DFT results

polar Pca2_1 Hf0.5Zr0.5O2(001) slab between the (110) faces of two tungsten electrodes shorted together, 8 cation planes thick, ordered alloy, bcc W strained to fit the film, abrupt single-domain model, polarization counted from cubic fluorite, with Mo in place of all the outermost cations and 1 O added for each outermost cation at its top interface, polarized toward the top interface, at the interface that the polarization points away from
functional: r²SCAN+rVV10
remark: not checked against measurements
areal density of contacts from the film's O to the electrode's W: 18.9 per nm²
shortest length of contacts from the film's O to the electrode's W: 2.06 Å
mean length of contacts from the film's O to the electrode's W: 2.18 Å
areal density of contacts from the film's Zr to the electrode's W: 13.9 per nm²
shortest length of contacts from the film's Zr to the electrode's W: 2.94 Å
mean length of contacts from the film's Zr to the electrode's W: 3.43 Å